First-principles data

Task: estimate the DFT-PBEsol result for Al diffusion along the Σ13 (431)[-111] STGB in bcc Mo (remark: the same calculation in r2SCAN missed its lab check).
Answer: substitutional Al energy relative to the most stable Al site there 0.00 eV, relative stability of the Al_Mo–V_Mo pair (energy above the most stable Al state there) 1.63 eV and E(Al interstitial or interstitialcy) − E(most stable Al state there) 1.66 eV